Calculated properties

unpassivated TiN(100) surface, reaction SiCl4 → SiCl3* + Cl* (dissociative adsorption), 1.16 nm² cell
functional: rev-vdW-DF2//r2SCAN+rVV10
remark: r2SCAN+rVV10 missed its lab check on barriers
Ea (relative to the adsorbed state): 0.14 eV
apparent barrier referenced to separated reactants: -1.77 eV
reverse activation barrier Ea(rev): 0.40 eV

In-Ga-Zn oxide (amorphous, 1:2:1 metal atomic ratio), O atom (bonded to 1 In, 1 Ga and 1 Zn; 3.40 Å from the defect) at interstitial H (charge +1; as a hydroxyl; nearest metals Zn at 2.4 Å, Ga at 2.4 Å, In at 2.6 Å, In at 2.6 Å and In at 2.7 Å)
functional: r²SCAN
remark: such values missed their lab check; a learned potential made the glass
electric quadrupole coupling constant C_Q of the O-17 nucleus: 2.88 MHz
EFG tensor asymmetry: 0.26

hexagonal BeO (P63mc), wurtzite structure, in shear on (10-10) along [-12-10], other stresses relaxed
functional: RPBE
remark: the same calculation in r2SCAN missed its lab check
ideal shear strength (ISS) taken as the first peak in true stress: 26.5 GPa

cubic W (Pm-3n), vacancy-mediated Si diffusion, on W's site, paired with a vacancy of W
functional: optB86b-vdW on r2SCAN geometries
remark: not checked against measurements
migration energy in the (001) plane: 2.50 eV
upper bound on the migration barrier for three-dimensional diffusion: 2.64 eV
energy of the highest solute–vacancy exchange transition state above the lowest-energy solute–vacancy pair: 1.38 eV
impurity–vacancy binding energy (positive if attractive): 0.26 eV